Computed values

compound & space group & system & method & average surface stress (fxx + fyy)/2 (positive in tension) [N/m] \\
\hline
La2Rh6B(1 0 0) & Fm-3m & a half-occupied layer of La2Rh2 termination above Rh4B & DFT (r2SCAN) & 1.8 \\
MoCoP & Pnma & (001) surface, ending in Mo over P & DFT (r2SCAN) & 2.2 \\